DFT results

We ran DFT (PBE) on the (11-20) surface of NiFe in R-3m (6.3 Å film) and found that its total magnetic moment per atom is 1.76 μB/atom.
When the NaCl-type hafnium(IV) carbide(001) surface (11.6-Å-thick slab) is calculated with WC, the computed band gap E$_{g}$ is 0.00 eV.